barium cobalt oxide Ba3Co2O9 (space group R-3c, no. 167)
functional: r²SCAN
shear modulus G: 38 GPa
Young modulus: 98 GPa

Y3SiS2 (space group Immm)
functional: r²SCAN
shear modulus G: 58 GPa
Young modulus: 142 GPa

YKGeS4 (space group P2_1, no. 4)
functional: r²SCAN
shear modulus G: 16 GPa
Young modulus: 39 GPa

CaFeSi2O6 (space group C2/c)
functional: r²SCAN+U
shear modulus G: 51 GPa
Young modulus: 134 GPa
lab value: shear modulus 61 GPa (hedenbergite, single crystal, 298 K, isotropic average)

Sr5Bi2O2 (space group P4/mmm)
functional: r²SCAN+rVV10
shear modulus G: 28 GPa
Young modulus: 70 GPa

Sm5Zn intermetallic (space group C2/m, no. 12)
functional: r²SCAN
shear modulus G: 24 GPa
Young modulus: 59 GPa

In2SbSe (space group P4/mmm, no. 123)
functional: r²SCAN
shear modulus G: 31 GPa
Young modulus: 80 GPa

Sc2RhIn (space group P4/mmm)
functional: r²SCAN
shear modulus G: 37 GPa
Young modulus: 99 GPa

CuCd2GaSe4 (space group I-42m)
functional: r²SCAN
shear modulus G: 21 GPa
Young modulus: 56 GPa

Mn3Co3Ga2 (space group P-4m2)
functional: r²SCAN
shear modulus G: 89 GPa
Young modulus: 222 GPa

K2SnS3 (space group P-1)
functional: r²SCAN
shear modulus G: 9 GPa
Young modulus: 22 GPa

Nb5Ir intermetallic (space group Cmmm, no. 65)
functional: r²SCAN
shear modulus G: 84 GPa
Young modulus: 222 GPa

L10 PtFe
functional: r²SCAN
shear modulus G: 89 GPa
Young modulus: 234 GPa

Nb2Co21B6 (space group Fm-3m)
functional: r²SCAN
shear modulus G: 108 GPa
Young modulus: 282 GPa

barium copper scandium telluride BaCuScTe3 (space group Cmcm, no. 63)
functional: r²SCAN+rVV10
shear modulus G: 26 GPa
Young modulus: 65 GPa

DyMn2O6 (space group P-31m)
functional: r²SCAN
shear modulus G: 62 GPa
Young modulus: 166 GPa

vanadium chromium boride VCrB4 (space group P6/mmm, no. 191)
functional: r²SCAN
shear modulus G: 215 GPa
Young modulus: 503 GPa

neodymium platinum phosphide Nd2Pt3P (space group Fmmm, no. 69)
functional: r²SCAN
shear modulus G: 38 GPa
Young modulus: 103 GPa

Sr2Cu2ZrS5 (space group C2/m)
functional: r²SCAN
shear modulus G: 34 GPa
Young modulus: 87 GPa

rock-salt YN (space group Fm-3m)
functional: r²SCAN
shear modulus G: 129 GPa
Young modulus: 308 GPa

sodium iron silicide NaFe2Si2 (space group I4/mmm, no. 139)
functional: r²SCAN
shear modulus G: 41 GPa
Young modulus: 108 GPa

TiZnGa2 intermetallic (space group P4/mmm, no. 123)
functional: r²SCAN
shear modulus G: 77 GPa
Young modulus: 190 GPa

Mg2CdBi2 intermetallic (space group P3m1, no. 156)
functional: r²SCAN+rVV10
shear modulus G: 15 GPa
Young modulus: 41 GPa

Hf6NiBi2 (space group P-62m)
functional: r²SCAN
shear modulus G: 66 GPa
Young modulus: 168 GPa